Computed values

Formula  Symmetry  Functional  −ΔE for reaction with Fe(s) [eV/atom]  First-step iron uptake by weight of starting material [%]
U2PS  R-3m  r2SCAN  0.00  0.0
trigonal U10C2S3  P-3m1, trigonal  r2SCAN  0.00  0.0